crystal, symmetry, method, result
NbNaSeS, "P6_3mc, hexagonal", r²SCAN+rVV10, calculated energy band gap 0.7 eV
Ba2AgP, Fm-3m, r²SCAN+rVV10, elastic shear modulus 24 GPa; Young's modulus 59 GPa
WB6O12, "R-3, rhombohedral", r²SCAN, V/N 14 Å^3/atom
Nb3ZrSr5Te6, "I4/mmm, tetragonal", PBEsol, ρ_calc 5.71 g/cm3; energy above the convex hull of competing phases 91 meV per atom; DOS at the Fermi level 0.29 per eV per atom